We ran r2SCAN meta-GGA on the C(Al) defect in aluminum nitride (AlN) (defect charge -1, C relaxes away from the ideal site) and found that its 4th shortest C···N contact distance among N atoms adjacent to C or to its initial position is 3.11 Å and its longitudinal spring constant between carbon and its 4th nearest nitrogen atom among the neighbors of its relaxed and initial positions is -0.2 eV/Å².
We ran r2SCAN meta-GGA on a Zn atom (bonded to 3 O; to 4 O without the defect; 1.85 Å from the defect) at an O vacancy (charge 0; the missing O was bonded to 1 In and 2 Zn; nearest metals Zn at 1.9 Å, In at 1.9 Å, Zn at 2.3 Å, Ga at 2.8 Å and Ga at 3.0 Å) in InGaZnO4 (amorphous) (remark: not checked against measurements; a learned potential made the glass; with the core hole its sign may differ) and found that its initial-state Zn 1s core-level binding energy shift relative to the Zn average in the defect-free film is 0.58 eV and its Zn 1s binding energy shift in the initial-state approximation, relative to the same atom without the defect is 0.99 eV.
We ran B2GP-PLYP-D3(BJ)//ωB97X-D3(BJ) on the gas-phase dissociative electron attachment e⁻ + GeMe3(NH2) → GeMe2(NH2)⁻ + CH3 (remark: not checked against measurements) and found that its reaction threshold energy from thermochemistry at 0 K is 2.11 eV.
We ran HSE06 + transition-state theory with a kT/h prefactor on regular Hf-O bond near the a-HfO2/a-InGa3Zn2O8 interface (1.6 Å into the amorphous HfO2 from interface 2, total charge 0, reaction: Hf-O + H2 → Hf-H + H-O) (remark: one path at one site in one model; not checked against measurements) and found that its log10 kf (kf in s⁻¹, ZPE-corrected) at 125 °C is 2.6, its log10 kf (kf in s⁻¹, ZPE-corrected) at 400 °C is 7.0, its log10 of the ZPE-corrected reverse rate constant in s⁻¹ at 125 °C is 9.9 and its log10 of the ZPE-corrected reverse rate constant in s⁻¹ at 400 °C is 11.3.
We ran transition-state theory on optB88-vdW//r2SCAN+rVV10 on the reaction O-H* + HfCp2Me2 → O-Hf(C5H5)Me2* + CpH (HfCp2Me2 = bis(cyclopentadienyl)dimethylhafnium) at a full inhibitor layer of aniline (bound by aniline + OH* → C6H6N* + H2O; 4.2 per nm²) on a-HfO2 with an OH site density of 6.7 sites/nm² (in-plane cell area 1.19 nm², pressure of the gas 10 Pa) (remark: not checked against measurements; from a constrained structure, not a true saddle; one patch of a glass that a learned potential made; with estimated vibrations) and found that its log10 of the rate constant from the adsorbed state in s⁻¹ at 250 °C is -45.4.
We ran ωB97M-V/SMD//B3LYP-D4 on the reaction of HF with Si(OSiH3)(OH)2–OSiH3 (model compound for SiO2) that cleaves the Si–O linkage in aqueous solution (1 further explicit water, etchant at 1 mol/L, associative path) (remark: this method missed its lab check) and found that its contribution of the gas-phase electronic energy to Δ‡G at T = 25 °C is 19.4 kJ/mol, its continuum solvation contribution to the Gibbs energy of activation at 25 °C is -0.7 kJ/mol, its ZPE contribution to ΔG‡ at 25 °C is 8.3 kJ/mol, its ΔH‡_thermal (25 °C, excl. ZPE) is -4.1 kJ/mol and its entropic component of the activation free energy (−TΔS, 25 °C) is 54.7 kJ/mol.
When the gas-phase reaction Cu(tfac) → Cu + tfac (tfac: trifluoroacetylacetonato) is calculated with PBE0-D3(BJ) (remark: not checked against measurements), the bond dissociation enthalpy at 298 K is 329.5 kJ/mol and the ΔS(298 K, 1 bar) for the reaction is 143 J/(mol K).
When the reaction of Si(OH)3-SiH3 (a silicon cluster model) with H3O⁺ in water that hydrolyzes the Si–Si bond (with 3 extra explicit water molecules and 1 M etchant, via an associative route) is calculated with LC-ωPBE-D3(BJ)/SMD//B3LYP-D4 (remark: this method missed its lab check; probably too high, as the hydronium must stay beside the bond), the largest free energy barrier at 25 °C measured from the reactants or any preceding minimum is 156.0 kJ/mol and the log10 of the Eyring rate constant per bond (s⁻¹) at 25 °C and 1 M etchant is -14.5.
We ran HSE06-D3(BJ)//r2SCAN+rVV10 on the reaction N-SiH3* + NH3 → N-SiH2(NH2)* + H2 (co-reactant's ligand exchange; following N-H* + SiH3(NiPr2) → N-SiH3* + HNiPr2; the grafted Si is bonded to one NH of the surface) on β-Si3N4(0001) with 6.0 NH2 and 6.0 NH per nm² (1.50 nm² cell) (remark: not checked against measurements) and found that its binding energy before reaction (negative if bound) is -0.26 eV, its reaction energy ΔE, separated reactants → separated products is -0.42 eV, its ΔE_rxn from the separated reactants to the adsorbed products, prior to desorption is -0.50 eV and its product desorption energy is 0.08 eV.
We ran r2SCAN meta-GGA on an In atom (bonded to 5 O; to 6 O without the defect; 2.57 Å from the defect) at an O vacancy (charge +2; the missing O was bonded to 1 In and 3 Zn; nearest metals Zn at 2.0 Å, Zn at 2.2 Å, Zn at 2.5 Å, In at 2.6 Å and Zn at 3.4 Å) in amorphous oxide of In and Zn in the atomic ratio 1:1 (remark: not checked against measurements; a learned potential made the glass; without the cell's charged background, about 0.2 eV higher per unit of positive charge; with the core hole its sign may differ) and found that its initial-state In 1s core-level binding energy shift relative to the In average in the defect-free film is 0.14 eV and its In 1s binding energy shift in the initial-state approximation, relative to the same atom without the defect is -0.11 eV.
We ran scalar-relativistic ωB97M-V on the Cu + Rh system (two neutral atoms in free space) (lowest electronic state found, classical scattering, repulsive part of the potential, vs. center-of-mass energy) (remark: not checked against measurements) and found that its σMT(E = 100 eV) is 3.97 Å², its σMT(E = 300 eV) is 2.53 Å², its σMT(E = 1000 eV) is 1.41 Å² and its σMT(E = 3000 eV) is 0.773 Å².
When wurtzite-type GaN containing 8.33 at.% substitutional arsenic on an anion basis (Ga48N44As4 cell relaxed to zero stress, spatially uniform P reversal passing through the layered hexagonal configuration) is calculated with HSE06 on r2SCAN+rVV10 geometries (remark: not checked against measurements), the polarization switching barrier is 532.2 meV per formula unit.
We ran binary-encounter-Bethe (BEB) theory on Hartree-Fock orbitals with an ωB97M-V threshold on gaseous Ga(iPr)3 (name: triisopropylgallium) (remark: not checked against measurements) and found that its 10 eV total electron ionisation (EI) cross-section is 0.643 Å², its 12 eV total electron ionisation (EI) cross-section is 1.38 Å², its 15 eV total electron ionisation (EI) cross-section is 3.63 Å², its 20 eV total electron ionisation (EI) cross-section is 9.77 Å², its 30 eV total electron ionisation (EI) cross-section is 18.8 Å² and its 50 eV total electron ionisation (EI) cross-section is 26.4 Å².
We ran scalar-relativistic Hartree-Fock on the Cu + Br system (two neutral atoms in free space) (lowest electronic state found, classical scattering, repulsive part of the potential, vs. center-of-mass energy) (remark: not checked against measurements) and found that its σMT(E = 100 eV) is 3.67 Å², its σMT(E = 300 eV) is 2.34 Å², its σMT(E = 1000 eV) is 1.32 Å² and its σMT(E = 3000 eV) is 0.678 Å².
We ran r2SCAN on r2SCAN+rVV10 geometries on the 8-cation-layer α-Ga2O3(01-12) slab (corundum, R-3c) in vacuum (Miller indices referred to a 5.0 × 5.0 × 13.4 Å cell, 3 H2O adsorbed per 27 Å² surface cell on each side) (remark: not checked against measurements; some molecules are loosely bound and turn easily; sensitive to the arrangement of H) and found that its vacuum-level difference ΔE_vac between the two sides (absolute value) is 0.01 eV.
We ran r2SCAN+rVV10 on α-quartz SiO2(0001) after exchange of 3.5 O/nm² for F at a F:O ratio of 2:1, starting from the bare siloxane termination (1.44 nm² surface cell) (remark: a rebuilt layer, which a real surface needn't reach; from a provisional projection) and found that its mean ICOHP per F–Si bond, added F with 1 Si neighbours is -9.21 eV and its mean BO(F–Si) by ICOBI, added F bonded to 1 Si is 0.69.